amorphous Ga-Zn oxide (Ga:Zn = 1:5), Zn atom (bonded to 4 O; 3.71 Å from the defect) at an O vacancy (charge 0; the missing O was bonded to 1 Ga and 3 Zn; nearest metals Zn at 1.5 Å, Zn at 1.6 Å, Zn at 1.6 Å, Ga at 2.6 Å and Zn at 3.2 Å) by LAK on r²SCAN geometries (remark: such values missed their lab check; a learned potential made the glass) => electric quadrupole interaction constant C_Q(⁶⁷Zn) -9.8 MHz